Computed values

Fm-3m Al(100) on Pm-3m RbCaF3(100) was studied in r²SCAN+rVV10 (remark: this method failed a lab check: work of separation), where its work of separation per unit area equals 0.482 J m-2. Within r²SCAN+rVV10, trigonal Ge2Sb2Te5(0001) with a monoclinic CuAl(001) overlayer (remark: this method failed a lab check: work of separation) is found to have a work of separation per unit area of 0.899 J m-2. Within r²SCAN+rVV10, cubic GaN(110) with a cubic ZrC(100) overlayer is found to have a minimum interfacial distance of 2.28 angstrom and an interface dipole of -0.509 eV. Within r²SCAN+rVV10, Pnma Cr3C(010) on I4/mcm Mo5Ge3(110) is found to have a work of separation per unit area of 5.15 J m-2, a minimum interfacial distance of 2.30 angstrom and a Φ(Cr3C) − Φ(Mo5Ge3) of -0.142 eV. Within r²SCAN+rVV10, chalcopyrite AgGaTe2(101) with a rhombohedral GeSb2Te4(0001) overlayer is found to have a work of separation per unit area of 0.237 J m-2, a minimum interfacial distance of 2.90 angstrom and an interface dipole of -0.187 eV. Within r2SCAN, La3AlGe (lanthanum aluminum germanide) [Pmc2_1, orthorhombic] is found to have a K_0 of 48 GPa. orthorhombic PdSi(111) deposited on cubic BP(110) was studied in r²SCAN+rVV10 with HSE06 band edges (remark: this method failed a lab check: a barrier's change between two metals on one substrate), where its n-type barrier height equals 1.35 eV and its p-type barrier height equals 0.602 eV. Within r²SCAN+rVV10, rock-salt LaBi(100) with a CsCl-type PrCd(111) overlayer is found to have a work of separation per unit area of 1.26 J m-2, a minimum interfacial distance of 2.94 angstrom and a Φ(PrCd) − Φ(LaBi) of -0.204 eV. Within r²SCAN+rVV10 with HSE06 band edges, R-3c Al2O3(11-23) on I4/mmm Ba4As2O(001) is found to have a valence band step from Ba4As2O to Al2O3 of -3.96 eV and a conduction band step from Ba4As2O to Al2O3 of 3.11 eV. Within r²SCAN+rVV10, Im-3m Na(110) on P6/mmm LaCu2(10-11), fit 4 is found to have a work of separation per unit area of 0.913 J m-2, a minimum interfacial distance of 2.79 angstrom and a Φ(Na) − Φ(LaCu2) of -0.335 eV. Ge/Ga0.6875In0.3125As (substrate: GaAs(110)) was studied in HSE06+SOC (remark: this method failed a lab check: barrier for electrons), where its conduction band step from Ge to Ga0.6875In0.3125As equals -0.204 eV. orthorhombic MgB4(001) with a TiO2(101) [P4_2/mnm] overlayer, lattice match 3 was studied in r²SCAN+rVV10, where its work of separation per unit area equals 2.34 J m-2, its minimum interfacial distance equals 1.47 angstrom and its interface dipole equals 1.04 eV. Within r2SCAN, an AuCr electrode on a-SiO2 (remark: a learned potential made the glass) is found to have a gate electrode EWF of 4.32 eV, a Φ_m,vac (separated metal slab) of 4.63 eV and an unrelaxed work of adhesion of 0.242 J m-2. the hexagonal Ba4Ta2O9(10-10)/monoclinic Al2O3(100) heterojunction was studied in r²SCAN+rVV10 with HSE06 band edges, where its valence band step from Al2O3 to Ba4Ta2O9 equals 1.10 eV and its conduction band step from Al2O3 to Ba4Ta2O9 equals 0.0606 eV. Within r²SCAN+rVV10, tetragonal BaTiO3(110) with a cubic SrF2(110) overlayer is found to have a work of separation per unit area of 0.907 J m-2, a minimum interfacial distance of 2.40 angstrom and an interface dipole of -1.43 eV. Within r²SCAN+rVV10 with HSE06 band edges, the tetragonal LaCuOS(001)/hexagonal MoSe2(0001) heterojunction is found to have a valence band step from MoSe2 to LaCuOS of 0.483 eV and a conduction band step from MoSe2 to LaCuOS of 1.94 eV. Within r²SCAN+rVV10 with HSE06 band edges, the tetragonal XeF2(101)/tetragonal MgF2(100) heterojunction, lattice match 2 is found to have a valence band step from MgF2 to XeF2 of 1.92 eV and a conduction band step from MgF2 to XeF2 of -3.83 eV. Within r²SCAN+rVV10 with HSE06 band edges, the TiO2(110) [P4_2/mnm]/orthorhombic PtO2(010) heterojunction is found to have a valence band step from PtO2 to TiO2 of -0.694 eV and a conduction band step from PtO2 to TiO2 of 0.567 eV. Within r²SCAN+rVV10 with HSE06 band edges, I-42d AgInS2(101) on F-43m GaSb(110) is found to have a valence band step from GaSb to AgInS2 of -1.19 eV and a conduction band step from GaSb to AgInS2 of -0.354 eV. chalcopyrite-type CuPN2(101) with a cubic YPt3(100) overlayer was studied in r²SCAN+rVV10, where its minimum interfacial distance equals 2.13 angstrom and its interface dipole equals -0.969 eV. Within r²SCAN+rVV10 with HSE06 band edges, the cubic ZnSe(110)/cubic ZnS(110) heterojunction is found to have a valence band step from ZnS to ZnSe of 0.701 eV and a conduction band step from ZnS to ZnSe of -0.361 eV. Within r²SCAN+rVV10, orthorhombic LaScO3(100) with a bcc Nb(110) overlayer (remark: this method failed a lab check: work of separation) is found to have a work of separation per unit area of 2.03 J m-2. Within r²SCAN+rVV10 with HSE06 band edges, P63/mmc Cd(0001) on I4/mmm Ba4As2O(101) (remark: this method failed a lab check: a barrier's change between two metals on one substrate) is found to have an n-type barrier height of 0.409 eV and a p-type barrier height of 0.724 eV. Within r²SCAN+rVV10, orthorhombic BaMgF4(010) with a cubic FeRh(110) overlayer is found to have a minimum interfacial distance of 2.11 angstrom and an interface dipole of 1.66 eV.